DFT results

Task: estimate the hybrid DFT (HSE06) result for palladium platinum nickel germanide (PdPtNi2Ge2) (space group P4mm) (1 + 1 superlattice) (remark: doubtful: it includes the strain energy of another functional's geometry).
Answer: heat of formation -0.5 eV per atom